Simulation summary

a-InGaZnO (In:Ga:Zn = 5:1:6), O atom (bonded to 1 In and 3 Zn at 1.89 to 2.12 Å), defect-free, quenched sample 7
functional: r2SCAN with semicore states
remark: such values missed their lab check; a learned potential made the glass
C_Q(¹⁷O): 3.16 MHz

amorphous InGaO_x (In/Ga = 1/2), O atom (bonded to 3 Ga at 1.91 to 2.00 Å), defect-free, quenched sample 3
functional: r2SCAN with semicore states
remark: such values missed their lab check; a learned potential made the glass
C_Q(¹⁷O): 5.55 MHz

amorphous Ga2O3, O atom (bonded to 3 Ga; 2.90 Å from the defect) at an O vacancy (charge 0; the missing O was bonded to 3 Ga; nearest metals Ga at 1.4 Å, Ga at 1.7 Å, Ga at 2.3 Å, Ga at 3.0 Å and Ga at 3.6 Å)
functional: LAK on r2SCAN geometries
remark: such values missed their lab check; a learned potential made the glass
C_Q(¹⁷O): 4.95 MHz

a-InGaZnO (In:Ga:Zn = 2:1:3), O atom (bonded to 2 In and 2 Zn; 3.79 Å from the defect) at an O vacancy holding two H (charge +2; as one H on metal and a hydroxyl; the missing O was bonded to 3 In and 1 Zn; nearest metals In at 2.0 Å, Zn at 2.3 Å, In at 2.4 Å, In at 2.8 Å and Zn at 2.8 Å)
functional: HSE06 on r2SCAN geometries
remark: such values missed their lab check; a learned potential made the glass
C_Q(¹⁷O): 3.53 MHz

amorphous InGaO_x (In/Ga = 1/1), O atom (bonded to 2 In and 1 Ga at 1.81 to 2.17 Å) (the lower in coupling of 2 such), defect-free, quenched sample 7
functional: LAK on r2SCAN geometries
remark: such values missed their lab check; a learned potential made the glass
C_Q(¹⁷O): 3.96 MHz

amorphous InZnO_x (In/Zn = 1/3), O atom (bonded to 1 In and 3 Zn; 3.35 Å from the defect) at interstitial H (charge +1; as a hydroxyl; nearest metals Zn at 2.4 Å, Zn at 2.5 Å, Zn at 2.7 Å, In at 2.8 Å and Zn at 3.0 Å)
functional: HSE06 on r2SCAN geometries
remark: such values missed their lab check; a learned potential made the glass
C_Q(¹⁷O): -1.46 MHz

a-InGaZnO (In:Ga:Zn = 2:3:1), O atom (bonded to 1 In and 2 Ga at 1.83 to 2.13 Å) (the lower in coupling of 2 such), defect-free, quenched sample 7
functional: LAK on r2SCAN geometries
remark: such values missed their lab check; a learned potential made the glass
C_Q(¹⁷O): 4.24 MHz

amorphous In-Ga oxide (In:Ga = 3:1), O atom (bonded to 3 In; 3.72 Å from the defect) at interstitial H (charge -1; as H on metal; nearest metals In at 1.9 Å, In at 2.0 Å, Ga at 2.7 Å, In at 3.2 Å and In at 3.2 Å)
functional: HSE06 on r2SCAN geometries
remark: such values missed their lab check; a learned potential made the glass; usually not the lowest form at this charge; includes a lasting rearrangement of the glass
C_Q(¹⁷O): 4.60 MHz

amorphous In-Ga-Zn oxide (In:Ga:Zn = 1:2:1), O atom (bonded to 2 Ga and 1 Zn; 3.68 Å from the defect) at interstitial H (charge +1; as a hydroxyl; nearest metals Ga at 2.5 Å, Ga at 2.5 Å, Zn at 2.9 Å, In at 3.0 Å and In at 4.0 Å)
functional: LAK on r2SCAN geometries
remark: such values missed their lab check; a learned potential made the glass; includes a lasting rearrangement of the glass
C_Q(¹⁷O): 4.66 MHz

InGaZnO<sub>4</sub> (amorphous, low density, 5.53 g/cm³), O atom (bonded to 1 In and 3 Zn; 2.95 Å from the defect) at an O vacancy with one H 2.6 Å away (charge -1; as H on metal; the missing O was bonded to 2 In and 1 Zn; the metals nearest to the vacant site are In at 1.5 Å, In at 1.9 Å, Zn at 3.3 Å, Zn at 3.4 Å and Zn at 3.5 Å)
functional: LAK on r2SCAN geometries
remark: such values missed their lab check; a learned potential made the glass; the structure isn't a minimum in HSE06; metals trap two of the electrons, and in HSE06 such forms are almost never as stable as charge +1
C_Q(¹⁷O): 2.12 MHz

amorphous In-Zn oxide (In:Zn = 5:1), O atom (bonded to 1 In and 3 Zn; 3.04 Å from the defect) at an O vacancy (charge +2; the missing O was bonded to 2 In and 1 Zn; nearest metals Zn at 2.3 Å, In at 2.5 Å, In at 2.9 Å, Zn at 3.2 Å and In at 3.2 Å)
functional: HSE06 on r2SCAN geometries
remark: such values missed their lab check; a learned potential made the glass
C_Q(¹⁷O): -3.32 MHz

a-InGaZnO (In:Ga:Zn = 1:4:1), O atom (bonded to 1 Ga and 2 Zn; 2.73 Å from the defect) at an O vacancy (charge +2; the missing O was bonded to 2 Ga and 1 Zn; nearest metals Ga at 2.3 Å, Zn at 2.4 Å, Ga at 2.6 Å, Ga at 3.5 Å and Ga at 3.6 Å)
functional: LAK on r2SCAN geometries
remark: such values missed their lab check; a learned potential made the glass
C_Q(¹⁷O): 4.80 MHz

amorphous In-Ga-Zn oxide (In:Ga:Zn = 3:2:1), O atom (bonded to 2 In, 1 Ga and 1 Zn at 1.86 to 2.40 Å), defect-free, quenched sample 4
functional: LAK on r2SCAN geometries
remark: such values missed their lab check; a learned potential made the glass
C_Q(¹⁷O): 3.60 MHz

amorphous InGaO_x (In/Ga = 1/5), O atom (bonded to 3 Ga; 1.90 Å from the defect) at interstitial H (charge -1; as a hydroxyl; nearest metals Ga at 2.3 Å, Ga at 2.5 Å, Ga at 2.6 Å, Ga at 2.7 Å and Ga at 2.9 Å)
functional: LAK on r2SCAN geometries
remark: such values missed their lab check; a learned potential made the glass; metals trap two of the electrons, and in HSE06 such forms are almost never as stable as charge +1; includes a lasting rearrangement of the glass
C_Q(¹⁷O): 4.08 MHz

a-InGaZnO (In:Ga:Zn = 4:2:3), O atom (bonded to 1 In and 3 Zn; 3.71 Å from the defect) at an O vacancy holding one H (charge -1; as H on metal; the missing O was bonded to 1 In, 1 Ga and 1 Zn; nearest metals Ga at 1.8 Å, Zn at 2.5 Å, In at 2.6 Å, Zn at 3.0 Å and In at 3.5 Å)
functional: LAK on r2SCAN geometries
remark: such values missed their lab check; a learned potential made the glass; it may ionize in a larger cell; metals trap two of the electrons, and in HSE06 such forms are almost never as stable as charge +1
C_Q(¹⁷O): -1.85 MHz

amorphous InZnO_x (In/Zn = 1/2), O atom (bonded to 1 In and 3 Zn; 2.82 Å from the defect) at an O vacancy (charge +2; the missing O was bonded to 2 In and 2 Zn; nearest metals Zn at 2.2 Å, Zn at 2.7 Å, In at 2.8 Å, In at 3.0 Å and Zn at 3.1 Å)
functional: r²SCAN
remark: such values missed their lab check; a learned potential made the glass; the sign means little, as η is near 1
C_Q(¹⁷O): -2.34 MHz
EFG asymmetry parameter η: 0.95